Simulation summary

Within r2SCAN+rVV10 shifted to the HSE06 gap, C3H10CuO8 (P-1) is found to have a refractive index at long wavelengths of 1.55, an electronic permittivity of 2.40, a refractive index at 589 nm of 1.56, a birefringence at long wavelengths of 0.153, a birefringence at 589 nm of 0.161 and a Abbe number of 67.